DFT results

Zn3S2Se (P-4m2, #115), P incorporated on the S sublattice (site 2 of 2), 1/16 substitution
functional: PBEsol
substitution energy: 2.36 eV

TiNbWAl9 (Cm, #8), Hf incorporated on the Nb sublattice, 1/5 substitution
functional: r2SCAN
substitution energy: 0.33 eV

TaMo3Se6Te2 (P3m1, #156), Sb incorporated on the Mo sublattice (site 2 of 3), 1/9 substitution
functional: SevenNet-l3i5 (machine-learned potential)
remark: doubtful: it includes the strain energy of another functional's geometry
substitution energy: 2.94 eV

K3Na3Nb8P5O35 (R32, #155), Cl incorporated on the O sublattice (site 6 of 7), 1/35 substitution
functional: HSE06
remark: doubtful: it includes the strain energy of another functional's geometry
substitution energy: 3.93 eV

NbIr3 (Pm-3m, #221), Zn incorporated on the Nb sublattice, 1/8 substitution
functional: r2SCAN
remark: doubtful
substitution energy: 2.26 eV

alpha-Pt2Si, Pb incorporated on the Si sublattice, 1/8 substitution
functional: WC
remark: doubtful: it includes the strain energy of another functional's geometry
substitution energy: 3.44 eV

LaPdSi (P63/mmc, #194), Sn incorporated on the Si sublattice, 1/8 substitution
functional: r2SCAN
substitution energy: 0.25 eV

Sr4YSe5 (I4/m, #87), Hf incorporated on the Sr sublattice, 1/16 substitution
functional: HSE06
substitution energy: 3.51 eV

WAl5 (P6322), Y substituting for W, 1 in 8
functional: optB88-vdW
remark: doubtful: it includes the strain energy of another functional's geometry
substitution energy: 1.03 eV

ordered Mg0.25Zn0.75S (Cm, #8), Al incorporated on the Zn sublattice (site 1 of 3), 1/12 substitution
functional: PET-OMat-S (machine-learned potential)
substitution energy: 0.25 eV

chalcopyrite CuGaS2 (I-42d, #122), Sc incorporated on the Cu sublattice, 1/10 substitution
functional: PBEsol
remark: doubtful
substitution energy: 0.14 eV

Sr2CdAsSb (Cmc21, #36), Se incorporated on the Sb sublattice, 1/6 substitution
functional: LDA
remark: doubtful: it includes the strain energy of another functional's geometry
substitution energy: -0.74 eV

NbAu2 (P6/mmm, #191), Li incorporated on the Au sublattice, 1/18 substitution
functional: r2SCAN
substitution energy: -0.28 eV

Ga7P2As5 (I-4m2, #119), Te incorporated on the As sublattice (site 3 of 3), 1/10 substitution
functional: PET-MAD-S 1.6 (machine-learned potential)
substitution energy: 0.59 eV

Ga7N2P2As3 (P1, #1), O incorporated on the N sublattice (site 2 of 2), 1/4 substitution
functional: PBEsol
remark: doubtful
substitution energy: -1.85 eV

NbB2 (P-3m1), Se substituting for B, 1 in 36
functional: PBEsol
substitution energy: 7.54 eV